Calculated properties

* Ti2MoAu(110) (Fm-3m), film 11.1 angstroms in thickness: DFT (PBEsol) D(E) averaged from about 0.2 eV below to about 0.2 eV above EF 0.840 states/eV per atom
* IrPTe, (100) film, roughly 10 angstroms thick, using the ordered phase's crystallographic axes, outermost tellurium atoms replaced by sulfur: r2SCAN meta-GGA theoretical electronic band gap 0.0 eV